Simulation summary

According to RPBE//r2SCAN+rVV10, the reaction Pd(acac)2* → Pd vacancy + Pd(acac)2(g) at a top Pd atom (originally bonded to 4 Cl) on α-PdCl2(110) (1.55 nm² cell) (remark: not checked against measurements; a state may be metastable) has a desorption energy of the etch product of -0.80 eV.
At the r2SCAN+rVV10 level, the reaction Ni(tfac)2* → Ni(tfac)2(g) (tfac = trifluoroacetylacetonate) at the added Ni atom (originally bonded to 3 Ni) on Ni(111) with an adatom (1.30 nm² cell) (remark: not checked against measurements; another spin state is close in energy; crowded by its periodic images) shows a desorption energy of the etch product of 3.60 eV.
At the rev-vdW-DF2//r2SCAN+rVV10 level, the reaction Zr(dmae)2* + 2 F* → Zr vacancy + ZrF2(dmae)2(g) (dmae = 2-dimethylaminoethoxide) at a top Zr atom (originally bonded to 6 F; already out on the surface, 6.4 Å from its lattice site) on F-terminated m-ZrO₂(1̄11) (18.0 F nm⁻²) (rebuilt surface, 1.33 nm² simulation cell) (remark: not checked against measurements; includes a rearrangement of the surface; the surface has many rebuilt forms, and lower ones may exist; the surface is metastable, as it has a lower form) shows a desorption energy of the etch product of 3.26 eV.
At the ωB97M-V//r2SCAN+rVV10 level, the reaction Al(tfac)* + 2 F* → AlF2(tfac)(g) (tfac = trifluoroacetylacetonate) at the added Al atom (originally bonded to 5 F) on (011̄2) face of α-AlF₃ after addition of one AlF₃ formula unit (lateral cell area of 1.92 nm²) (remark: not checked against measurements; a state may be metastable) shows a desorption energy of the etch product of 2.89 eV.
According to HSE06-D3(BJ)//r2SCAN+rVV10, the reaction Sr(C2H5)2* → Sr vacancy + Sr(C2H5)2(g) at a top Sr atom (originally bonded to 7 F) on SrF₂ (111) (lateral cell area of 1.29 nm²) (remark: not checked against measurements) has a desorption energy of the etch product of 5.97 eV.
At the rev-vdW-DF2//r2SCAN+rVV10 level, the reaction Al(NMe3)2* + 3 F* → Al vacancy + AlF3(NMe3)2(g) at a top Al atom (originally bonded to 3 F and 3 O) on fluorinated (0001)-oriented alpha-phase Al₂O₃, fluorine areal density 10.2×10¹⁴ cm⁻² (rebuilt surface, 1.37 nm² simulation cell) (remark: not checked against measurements; a state may be metastable; the surface has many rebuilt forms, and lower ones may exist) shows a desorption energy of the etch product of 3.21 eV.
At the rev-vdW-DF2//r2SCAN+rVV10 level, the reaction Zn(tfac)2* → Zn vacancy + Zn(tfac)2(g) (tfac = trifluoroacetylacetonate) at a top Zn atom (originally bonded to 5 F) on ZnF2(110) (1.65 nm² cell) (remark: not checked against measurements; a state may be metastable) shows a desorption energy of the etch product of 1.99 eV.
According to RPBE//r2SCAN+rVV10, the reaction Co(en)* + 2 Cl* → CoCl2(en)(g) (en = ethylenediamine) at the added Co atom (originally bonded to 4 Cl) on CoCl₂(101̄4) plus one CoCl₂ unit (lateral cell area of 1.49 nm²) (remark: not checked against measurements; its electronic state is in doubt) has a desorption energy of the etch product of 0.13 eV.
At the HSE06-D3(BJ)//r2SCAN+rVV10 level, the reaction La(PEt3)* + 3 F* → La vacancy + LaF3(PEt3)(g) at a top La atom (originally bonded to 9 F) on LaF₃ (0001) (lateral cell area of 1.33 nm²) (remark: not checked against measurements) shows a desorption energy of the etch product of 6.08 eV.
At the RPBE//r2SCAN+rVV10 level, the reaction Zr(OH)2* + 2 F* → ZrF2(OH)2(g) at the added Zr atom (originally bonded to 6 F) on β-phase ZrF₄(100) with a single added ZrF₄ unit (lateral cell area of 1.54 nm²) (remark: not checked against measurements) shows a desorption energy of the etch product of -0.24 eV.
According to RPBE//r2SCAN+rVV10, the reaction La(tfac)2* + Cl* → La vacancy + LaCl(tfac)2(g) (tfac = trifluoroacetylacetonate) at a top La atom (originally bonded to 8 Cl) on LaCl₃ (101̄0) (lateral cell area of 1.96 nm²) (remark: not checked against measurements) has a desorption energy of the etch product of 0.58 eV.
According to rev-vdW-DF2//r2SCAN+rVV10, the reaction Sn(NH2)* + 3 F* → Sn vacancy + SnF3(NH2)(g) at a top Sn atom (originally bonded to 6 F) on SnF₄ (001) (lateral cell area of 1.65 nm²) (remark: not checked against measurements) has a desorption energy of the etch product of 3.58 eV.
According to ωB97M-V//r2SCAN+rVV10, the reaction Cu(NMe3)* + Cl* → Cu vacancy + CuCl(NMe3)(g) at a top Cu atom (originally bonded to 3 Cl) on CuCl (110) (lateral cell area of 1.60 nm²) (remark: not checked against measurements; the whole slab distorted, so it may not be the real surface) has a desorption energy of the etch product of 1.80 eV.
According to HSE06-D3(BJ)//r2SCAN+rVV10, the reaction Mn(NMe3)* + 2 Cl* → Mn vacancy + MnCl2(NMe3)(g) at a top Mn atom (originally bonded to 5 Cl) on MnCl₂ (101̄4) (lateral cell area of 1.58 nm²) (remark: not checked against measurements) has a desorption energy of the etch product of 2.96 eV.
According to HSE06-D3(BJ)//r2SCAN+rVV10, the reaction Ag(OCH3)* → Ag vacancy + Ag(OCH3)(g) at a top Ag atom (originally bonded to 4 Cl) on AgCl (100) (lateral cell area of 1.81 nm²) (remark: not checked against measurements; the whole slab distorted, so it may not be the real surface) has a desorption energy of the etch product of 2.95 eV.
According to ωB97M-V//r2SCAN+rVV10, the reaction Hf(CNCH3)2* + 4 Cl* → Hf vacancy + HfCl4(CNCH3)2(g) at a top Hf atom (originally bonded to 4 O and 3 Cl) on chlorinated m-HfO₂(1̄11) with 9.2 Cl/nm² (lateral cell area of 1.31 nm²) (remark: not checked against measurements; a state may be metastable; includes the strain of a crowded layer; may include a rearrangement of the surface) has a desorption energy of the etch product of 2.41 eV.
According to HSE06-D3(BJ)//r2SCAN+rVV10, the reaction Hf(CO)2* + 4 F* → Hf vacancy + HfF4(CO)2(g) at a top Hf atom (originally bonded to 6 F) on amorphous-state HfOF₂ (lateral cell area of 1.39 nm²) (remark: not checked against measurements; a state may be metastable; one site of one small amorphous model) has a desorption energy of the etch product of 2.70 eV.
At the HSE06-D3(BJ)//r2SCAN+rVV10 level, the reaction ZrH2* + 2 F* → ZrH2F2(g) at the added Zr atom (originally bonded to 6 F) on β-phase ZrF₄(100) with a single added ZrF₄ unit (lateral cell area of 1.54 nm²) (remark: not checked against measurements) shows a desorption energy of the etch product of 2.15 eV.
According to HSE06-D3(BJ)//r2SCAN+rVV10, the reaction Ca(C2H5)* + F* → Ca vacancy + CaF(C2H5)(g) at a top Ca atom (originally bonded to 7 F) on CaF2(111) (1.52 nm² cell) (remark: not checked against measurements) has a desorption energy of the etch product of 6.09 eV.
At the ωB97M-V//r2SCAN+rVV10 level, the reaction Ga(C2H5)* + 2 F* → Ga vacancy + GaF2(C2H5)(g) at a top Ga atom (originally bonded to 5 F) on amorphous-state GaF₃ (lateral cell area of 1.39 nm²) (remark: not checked against measurements; one site of one small amorphous model) shows a desorption energy of the etch product of 3.24 eV.
According to HSE06-D3(BJ)//r2SCAN+rVV10, the reaction PbI2* → Pb vacancy + PbI2(g) at a top Pb atom (originally bonded to 7 F) on beta-PbF₂ (111) (lateral cell area of 1.35 nm²) (remark: not checked against measurements; may include a rearrangement of the surface; the vacancy's form may be peculiar to r2SCAN+rVV10) has a desorption energy of the etch product of 3.06 eV.
At the rev-vdW-DF2//r2SCAN+rVV10 level, the reaction Sc(CF3COO)3* → Sc vacancy + Sc(CF3COO)3(g) at a top Sc atom (originally bonded to 5 F) on ScF₃(100) at its fivefold site (lateral cell area of 1.62 nm²) (remark: not checked against measurements; a state may be metastable; includes a rearrangement of the surface; the vacancy's form may be peculiar to r2SCAN+rVV10) shows a desorption energy of the etch product of 5.33 eV.
At the r2SCAN+rVV10 level, the reaction Ba(CO)2* + 2 F* → Ba vacancy + BaF2(CO)2(g) at a top Ba atom (originally bonded to 7 F) on BaF2(111) (1.48 nm² cell) (remark: not checked against measurements; a state may be metastable) shows a desorption energy of the etch product of 5.84 eV.
At the ωB97M-V//r2SCAN+rVV10 level, the reaction Sn(tfac)3* + F* → Sn vacancy + SnF(tfac)3(g) (tfac = trifluoroacetylacetonate) at a top Sn atom (originally bonded to 5 O and 1 F) on fluorinated (110) surface of rutile SnO₂ bearing 9.3 F atoms per nm² (lateral cell area of 1.29 nm²) (remark: not checked against measurements; a state may be metastable; crowded by its periodic images; sensitive to the slab's thickness) shows a desorption energy of the etch product of 3.63 eV.